First-principles data

| compound | functional | result |
|---|---|---|
| P-421m AgYTe2(001) on Cmcm Ca3VN3(100) | r2SCAN+rVV10 | separation work 0.89 J/m²; shortest nearest-neighbor distance across the interface 2.18 angstrom; interface dipole Δ 2.12 eV |
| VSi$_{2}$–AlSb(001) interface | DFT-r2SCAN | interfacial energy γ 1.79 J/m² |